Simulation summary

The H(i) defect in rhombohedral perovskite LaAlO3 (charge -1, Ci symmetry, local vibrational mode: the highest of 3) was studied in DFT (r2SCAN), where its isotope shift of the harmonic wavenumber (D in place of the defect's H) equals -595.4 cm-1 and its harmonic H/D wavenumber ratio (D in place of the defect's H) equals 1.409.